At the hybrid DFT (HSE06) level, an O vacancy near the interface of amorphous La2O3 on amorphous HfO2 (4.9 Å into the amorphous La2O3 from interface 1, at a site bonded to 4 La) (remark: one site in one model; shallow levels aren't counted; the defect moves or rebonds away from this site; a lower structure may be missing) shows a lowest-formation-energy charge state with the Fermi level at the valence band edge of amorphous La2O3 of 2 e and a charge state of lowest formation energy at the conduction band minimum of amorphous La2O3 of -2 e.